First-principles data

## ZnCdAs4 (P2/m, monoclinic)
r2SCAN+rVV10 results
D(E) averaged from about 0.4 eV below to about 0.4 eV above EF: 0.378 states/eV per atom

## Sc4ZrZn (P4/mmm, tetragonal)
r2SCAN+SOC results
D(E) averaged from about 0.4 eV below to about 0.4 eV above EF: 1.180 states/eV per atom

## Mo2SnPb3 (Fmm2, orthorhombic)
DFT (r2SCAN) results
D(E) averaged from about 0.4 eV below to about 0.4 eV above EF: 0.522 states/eV per atom
maximum zone-centre phonon frequency ω_max of the modelled cell: 193.9 1/cm
ΔE_mix vs. I4/mcm MoSn2 and I4/mcm MoPb2: 10.16 meV per atom

## V3Ta2NbC6 (P-3m1, trigonal)
HSE12+SOC results
D(E) averaged from about 0.4 eV below to about 0.4 eV above EF: 0.292 states/eV per atom

## CdMgSn (P4/nmm, tetragonal)
rVV10 results
D(E) averaged from about 0.4 eV below to about 0.4 eV above EF: 0.404 states/eV per atom
maximum zone-centre phonon frequency ω_max of the modelled cell: 215.8 1/cm

## TiMo3S2Se6 (P3m1), -4.5% biaxial strain in the (0001) plane
r2SCAN+rVV10 results
D(E) averaged from about 0.4 eV below to about 0.4 eV above EF: 0.193 states/eV per atom

## Co10SiGe (Imm2)
AM05 results
D(E) averaged from about 0.4 eV below to about 0.4 eV above EF: 1.221 states/eV per atom
electron spin polarization in an energy window around EF: -56.29 %
largest atomic spin magnetic moment: 1.396 μB

## PtNi2Si (I4/mcm, tetragonal)
r2SCAN-L results
D(E) averaged from about 0.4 eV below to about 0.4 eV above EF: 0.549 states/eV per atom

## In2CuGa3O6 (C2/m, monoclinic), -3% biaxial strain in the (001) plane
DFT-PBEsol results
D(E) averaged from about 0.4 eV below to about 0.4 eV above EF: 0.214 states/eV per atom
E_strained − E_unstrained: 21.92 meV per atom
average in-plane normal stress (+ tensile, − compressive): -10.22 GPa

## WCo3 (I4/mmm)
DFT (r2SCAN) results
D(E) averaged from about 0.4 eV below to about 0.4 eV above EF: 0.740 states/eV per atom
electron spin polarization in an energy window around EF: -28.92 %
largest atomic spin magnetic moment: 1.455 μB

## Au2AgCd (P4/mmm, tetragonal)
DFT-PBEsol results
D(E) averaged from about 0.4 eV below to about 0.4 eV above EF: 0.287 states/eV per atom
maximum zone-centre phonon frequency ω_max of the modelled cell: 156.8 1/cm

## Y4AsBiSb2 (Cmmm, orthorhombic)
hybrid DFT (HSE06) results
D(E) averaged from about 0.4 eV below to about 0.4 eV above EF: 0.105 states/eV per atom
maximum zone-centre phonon frequency ω_max of the modelled cell: 193.3 1/cm
ΔE_mix vs. Cmmm Y4AsSb3 and Cmmm Y4AsBi3: -6.294 meV per atom